beta-gallium oxide in C2/m, cadmium replacing gallium (Cd_{Ga}), q = -1 defect at the Ga(oct) position | HSE06 | on-site force constant of Cd along the softest direction: 9.2 eV/Å² | intermediate principal on-site spring constant k_mid of cadmium: 15.3 eV/Å² | on-site force constant of Cd along the stiffest direction: 17.4 eV/Å²